Calculated properties

Task: estimate the PBE+D3 result for a two-dimensional (2D) nanosheet of magnesium monoxide (MgO).
Answer: enthalpy of formation -2.11 eV/atom